Calculations on an unsupported 0.68-nm-thick nanosheet with (11-20) faces, made of Ru (P63/mmc) (5-atomic-layer slab, ordered N adsorption on the top side at a coverage of 5 × 10¹⁴ atoms/cm²) with RPBE on rescaled r²SCAN geometries (remark: not checked against measurements) yield an energy of adsorption per nitrogen atom from 1/2 N2, negative when bound, neglecting zero-point vibrations of -0.22 eV.
With RPBE on rescaled r²SCAN geometries, we obtain for a free-standing 1.12 nm thick (101) film of CuAl2 (I4/mcm) (18 atomic layers, both faces Al-terminated and cut 0.34 Å above the next Cu layer, with 4.3 N atoms/nm² adsorbed in an ordered layer on the top face) (remark: not checked against measurements; partly reconstructed from the ideal cut; for the clean film: partly reconstructed from the ideal cut) an energy of adsorption per nitrogen atom from 1/2 N2, negative when bound, neglecting zero-point vibrations of -0.44 eV.